First-principles data

crystal	symmetry	system	measured	functional	remark	result
SbBO3	-	P substituting for Sb in a sheet, 1 in 6	-	LDA	doubtful: it includes the strain energy of another functional's geometry	substitution energy -0.5 eV
ZrTi6Sb6	P6/mmm	(10-11) surface, 8.6 Å film	-	HSE06	-	work function 4.1 eV
cubic CuIrMo6	Pm-3, no. 200	Pt-for-Cu substitution (PtCu), substituted fraction x = 1/4	-	WC	-	density of states within about 0.4 eV of the Fermi level 0.999 states/eV per atom
monoclinic AuClTe2(010) surface	Cm, no. 8	film 8.0 angstroms in thickness	-	r²SCAN	-	mean distance to the nearest neighbour 2.586 Å; distance between the film's outermost nuclei 7.962 Å; shortest distance between two atoms 2.356 Å
perovskite IrO3Sr(001) surface	-	film 11.0 angstroms in thickness	-	LDA	-	ionization potential 5.2 eV
orthorhombic Cu6Ni2Ru	Immm, no. 71	-	-	MACE-MPA-0 (machine-learned potential)	-	shear modulus (Hill average) 59.65 GPa; Young's modulus (Hill average) 158.6 GPa; highest zone-centre vibration of the computed cell 219.8 cm⁻¹; energy of mixing from RuNi8 and RuCu8 in the I4/mmm structure 30.36 meV/atom; Poisson's ratio (Hill average) 0.329; longitudinal speed of sound in a polycrystal 5.042 km/s
monoclinic BrCl2HRb4	P2/m, no. 10	neutral Cl monovacancy (VCl) (site 1 of 2), 32 atoms per supercell, pure elements as reference	-	r2SCAN+D3(BJ)-ATM	-	formation energy 4.9 eV
rhombohedral Ag2Ca2Ge2La(11-20) surface	R-3m, no. 166	film 6.8 angstroms in thickness	-	r²SCAN	-	density of states within about 0.2 eV of the Fermi level 0.471 states/eV per atom
tetragonal zirconium monosulfide	I4_1md, no. 109	Hf-for-Zr substitution (HfZr), substituted fraction x = 1/18	undoped ZrS (NaCl type, Fm-3m): band gap 0 eV (a metal, no gap)	HSE06	-	calculated widest gap near the Fermi level 0.336 eV; calculated gap between filled and empty levels 0.336 eV
Mn4BeSn7	Cm	close pair	-	HSE03	-	density of states within about 0.4 eV of the Fermi level 0.464 states/eV per atom; spin polarisation near the Fermi level -33.48 %; net spin moment of the cell 26.87 μB; largest spin moment on one atom 3.716 μB
trigonal ordered Hf0.75Ti0.25P(11-20) surface	P3m1, no. 156	film 3.6 angstroms in thickness	-	PBEsol	-	density of states within about 0.2 eV of the Fermi level 0.468 states/eV per atom
rhombohedral FrLuS2(11-20) surface	R-3m, no. 166	film 9.9 angstroms in thickness	-	r²SCAN	-	surface energy 0.5 J/m²
cubic Ag4O4STe	P2_13, no. 198	Sn-for-S substitution (SnS), substituted fraction x = 1/4	-	HSE06	doubtful: it includes the strain energy of another functional's geometry	substitution energy 5.5 eV
Cd7ZnS7Te	R3m	neutral S vacancy (site 6 of 7), 48-atom cell, from the pure elements	-	MACE-MPA-0 (machine-learned potential)	-	formation energy 2.6 eV
hexagonal ordered Hf0.75Zr0.25N	P6_3/mmc, no. 194	Bi-for-Hf substitution (BiHf) (site 1 of 2), x_Bi = 5.56%	-	r²SCAN	-	lattice constant a 3.192 Å; lattice constant c 21.61 Å; mean distance from the doped site to its 6 nearest neighbours 2.499 Å; change in volume per atom 2.196 %
H-phase AlCTi2	-	Sc-for-Ti substitution (ScTi), substituted fraction x = 1/16	-	PBEsol	-	density of states within about 0.4 eV of the Fermi level 0.427 states/eV per atom